{"formula": "Ru(chd)(CO)3 adsorbed on Ru(0001) precovered with 1.3 chd per nm²", "case": "1.59 nm² cell, chd: 1,3-cyclohexadiene", "xc": "rev-vdW-DF2", "remark": "the search may have missed a lower arrangement of the layer", "shortest bond from adsorbate Ru to surface Ru [Å]": 2.77, "closest C(ads)–Ru(surf) contact [Å]": 2.12, "closest O(ads)–Ru(surf) contact [Å]": 2.15, "longest Ru-C bond length in the adsorbate [Å]": 2.25, "longest carbon-carbon bond length in the adsorbate [Å]": 1.54, "longest C-O bond length in the adsorbate [Å]": 1.27}